Computed values

| Crystal | Case | Theory | Remark | Vertical photoionization energy (electron release from charge -1) [eV] | Vertical emission energy if radiative (hole capture at charge -1) [eV] |
|---|---|---|---|---|---|
| 4H-carborundum | vacancy–hydrogen complex (v_C–H_i), at a cubic (k) C lattice site, total spin moment 1 μB in the 0 charge state and 0 μB in the -1 charge state | r²SCAN | such energies were too low in their lab check | 0.86 | 1.75 |